Task: estimate the r²SCAN on HSE06 geometries result for a cobalt atom occupying a boron lattice site in c-boron nitride (charge -1, spin 3/2, about Td symmetry, nucleus: B with 4 N at 1.50 to 1.58 Å, 2.59 Å from the atom with the most spin, mean of 12 alike) (remark: in a test radical the isotropic part was over 25% off the all-electron value).
Answer: isotropic hyperfine parameter a for ¹¹B 0.00 MHz and axial part b of the boron-11 hyperfine tensor (where A∥ = a + 2b) 1.17 MHz